At the DFT (r2SCAN) level, dibismuth tetroxide (BiO2) (P4_2/mnm, #136) (+2.4% uniaxial strain parallel to [001]) shows a lattice constant a of 5.063 Å, a lattice constant c of 3.624 Å, a density of 8.614 g/cm³, a mean distance to the nearest neighbour of 2.218 Å, a shortest distance from Bi to its first shell of neighbours of 2.218 Å and a longest distance from Bi to its first shell of neighbours of 2.267 Å.

At the DFT-PBE level, SnBaO2S (P4/mmm, #123) (pressurized to 2.5 GPa) shows a volume of 18.1 Å³ per atom.